{"compound": "Hf₃GaC", "space_group": "Cmcm", "system": "neutral Hf interstitial, supercell of 30 atoms", "method": "r²SCAN+D3(BJ)-ATM", "DOS within ~0.4 eV of EF [states/eV per atom]": 0.471}
{"compound": "Sn3Si3CGe5", "space_group": "Cm", "system": "Bi substituting for Ge (site 1 of 5), 1 in 15", "method": "HSE06 hybrid DFT", "DOS within ~0.4 eV of EF [states/eV per atom]": 0.112}
{"compound": "CaPuO₄", "space_group": "R3̄m", "system": "neutral Ca on the Pu site, supercell of 24 atoms", "method": "DFT (PBEsol)", "remark": "doubtful", "DOS within ~0.4 eV of EF [states/eV per atom]": 0.389, "spin polarisation of the electronic states near the Fermi level [%]": -1.90, "net spin magnetic moment per cell [μB]": 3.937, "maximum local spin moment [μB]": 0.987}
{"compound": "MgLaSn₆", "space_group": "P4/mmm", "system": "neutral Mg on the La site, supercell of 32 atoms", "method": "r²SCAN+D3(BJ)", "DOS within ~0.4 eV of EF [states/eV per atom]": 0.434}
{"compound": "L10 VRh", "system": "Ge atom occupying a Rh lattice site, 1/16 substitution", "method": "DFT (PBEsol)", "DOS within ~0.4 eV of EF [states/eV per atom]": 1.006}
{"compound": "La₂Pd₂Bi", "space_group": "P4/mbm", "method": "HSE06 hybrid DFT", "DOS within ~0.4 eV of EF [states/eV per atom]": 0.502}
{"compound": "TiWAl6", "space_group": "C2/m", "method": "r2SCAN meta-GGA", "DOS within ~0.4 eV of EF [states/eV per atom]": 0.240}
{"compound": "NiAgCu₅", "space_group": "I4mm", "method": "r²SCAN+SOC", "DOS within ~0.4 eV of EF [states/eV per atom]": 0.513}
{"compound": "BaSi₂", "space_group": "P6/mmm", "method": "r²SCAN+SOC", "DOS within ~0.4 eV of EF [states/eV per atom]": 0.526}
{"compound": "Ni₃Pd₃C₂", "space_group": "C2", "method": "BEEF-vdW", "DOS within ~0.4 eV of EF [states/eV per atom]": 0.505}
{"compound": "Au₄AgCu₂Sn₅", "space_group": "P3m1", "system": "Pt atom occupying an Au lattice site (site 2 of 4), 1/12 substitution", "method": "HSE06 hybrid DFT", "DOS within ~0.4 eV of EF [states/eV per atom]": 0.316}
{"compound": "Rh₅Te₈", "space_group": "P3̄m1", "system": "Se atom occupying a Te lattice site (3-fold site), 1/16 substitution", "method": "DFT-LDA", "DOS within ~0.4 eV of EF [states/eV per atom]": 0.579}